Computed values

Formula; Symmetry; Method; E_mix (ref. GaN and AlN, both P63mc) [meV per atom]
ordered Al₀.₁₂₅Ga₀.₈₇₅N; No. 156; GGA-PBE; 2.458